Simulation summary

When HfPtSSe3 (P3m1) is calculated with DFT (LDA), the density of states within about 0.4 eV of the Fermi energy is 0.159 states/eV per atom.

We ran DFT-PBEsol on an O-for-N substitution (next to 6 Hf) in ordered Hf1.5Zr0.5CN (Pmm2) (x_O = 12.5%) and found that its density of states within about 0.4 eV of the Fermi energy is 0.231 states/eV per atom.

We ran AM05 on a neutral Ni monovacancy in fluorite-type nickel disilicide (24 atoms per supercell) and found that its density of states within about 0.4 eV of the Fermi energy is 0.290 states/eV per atom.

When a B-for-P substitution (site 1 of 2) in dimanganese phosphide (P-62m) (x_B = 16.7%) is calculated with DFT-PBE, the density of states within about 0.4 eV of the Fermi energy is 0.808 states/eV per atom, the DOS spin polarization near E_F is 25.00 %, the net spin magnetisation per cell is 18.85 μB and the maximum spin magnetic moment on a single atom is 2.444 μB.

We ran DFT-PBE on a neutral Li monovacancy in LiPtIn2 (Fm-3m) (32 atoms per supercell) and found that its density of states within about 0.4 eV of the Fermi energy is 0.273 states/eV per atom.

We ran optB88-vdW on ordered Ta0.25Nb0.75Se2 (P3m1) (remark: doubtful) and found that its density of states within about 0.4 eV of the Fermi energy is 0.704 states/eV per atom.

When ordered Zn0.5Cd0.5Ni2O4 (F-43m) is calculated with DFT (LDA), the density of states within about 0.4 eV of the Fermi energy is 0.622 states/eV per atom, the DOS spin polarization near E_F is 50.09 % and the maximum spin magnetic moment on a single atom is 0.599 μB.

We ran DFT (r2SCAN) on an Ag-for-Pd substitution in palladium silicide (Fm-3m) (1/16 substitution) (remark: doubtful: the average over energy may be far from the value at the Fermi level itself, and can even change the other way) and found that its density of states within about 0.4 eV of the Fermi energy is 0.460 states/eV per atom.

We ran DFT (r2SCAN) on Hf4CN3 (Cmmm) and found that its density of states within about 0.4 eV of the Fermi energy is 0.244 states/eV per atom.

We ran DFT-PBEsol on a Mo-for-W substitution (site 2 of 4) in ordered WGe0.75Si1.25 (Cm) (1/12 substitution) and found that its density of states within about 0.4 eV of the Fermi energy is 0.177 states/eV per atom.

When a Ge-for-Si substitution (8-fold site) in BaIn4Si3 (P4/mmm) (x_Ge = 16.7%) is calculated with LAK, the density of states within about 0.4 eV of the Fermi energy is 0.433 states/eV per atom.

When Cu2Al3 (P-3m1) is calculated with RPBE, the density of states within about 0.4 eV of the Fermi energy is 0.283 states/eV per atom.